DFT (r2SCAN) predicts that In1 Na3 O8 P2 (C2/m) has a m*_DOS (electrons) of 0.54 m0, an effective DOS Nc (T = 300 K) of 9.8e+18 cm^-3, an energy separation to the next conduction band of 3.03 eV, a hole effective mass mh* of 2.4 m0, a hole density-of-states effective mass of 2.4 m0 and an effective DOS Nv (T = 300 K) of 9.4e+19 cm^-3.

DFT (r2SCAN) gives Cr1 O4 Pd1 (Cmmm) a m*_DOS (electrons) of 3.6 m0, an effective DOS Nc (T = 300 K) of 1.7e+20 cm^-3, an energy separation to the next conduction band of the same spin of 0.22 eV, a hole effective mass mh* of 1.2 m0, a hole density-of-states effective mass of 2.0 m0 and an effective DOS Nv (T = 300 K) of 7e+19 cm^-3.

DFT (r2SCAN) gives Nd3 O12 Sb5 (I-43m) a m*_DOS (electrons) of 12 m0, an effective DOS Nc (T = 300 K) of 1e+21 cm^-3, an energy separation to the next conduction band of 0.00 eV, a hole effective mass mh* of 5.9 m0, a hole density-of-states effective mass of 11 m0 and an effective DOS Nv (T = 300 K) of 9.1e+20 cm^-3.

DFT (r2SCAN) gives RbLaTa2O7 (P4/mmm) a m*_DOS (electrons) of 1.4 m0, an effective DOS Nc (T = 300 K) of 4.1e+19 cm^-3, an energy separation to the next conduction band of 0.04 eV, a hole effective mass mh* of 3.0 m0, a hole density-of-states effective mass of 6.5 m0 and an effective DOS Nv (T = 300 K) of 4.2e+20 cm^-3.

r2SCAN+rVV10 gives Cs2 Fe1 Te2 (Ibam) a m*_DOS (electrons) of 9.0 m0, an effective DOS Nc (T = 300 K) of 6.8e+20 cm^-3, an energy separation to the next conduction band of the same spin of 0.00 eV, a hole effective mass mh* of 30 m0, a hole density-of-states effective mass of 10 m0 and an effective DOS Nv (T = 300 K) of 8.3e+20 cm^-3.

DFT (r2SCAN) predicts that Al2 As2 O7 Yb1 (R32) has a m*_DOS (electrons) of 5.0 m0, an effective DOS Nc (T = 300 K) of 2.8e+20 cm^-3, an energy separation to the next conduction band of 0.81 eV and a VB1–VB2 splitting of 0.01 eV.

r2SCAN+U predicts that Ag2 Br6 Ce1 Tl1 (R3) has a m*_DOS (electrons) of 37 m0, an effective DOS Nc (T = 300 K) of 5.6e+21 cm^-3, an energy separation to the next conduction band of the same spin of 0.00 eV, a separation between the spin-up and spin-down conduction band minima of 0.62 eV, a hole effective mass mh* of 10 m0 and a hole density-of-states effective mass of 14 m0.

r2SCAN+rVV10 predicts that UOCl4 (I4/m) has a m*_DOS (electrons) of 33 m0, an effective DOS Nc (T = 300 K) of 4.8e+21 cm^-3, an energy separation to the next conduction band of 0.22 eV, a hole effective mass mh* of 2.9 m0, a hole density-of-states effective mass of 4.5 m0 and an effective DOS Nv (T = 300 K) of 2.4e+20 cm^-3.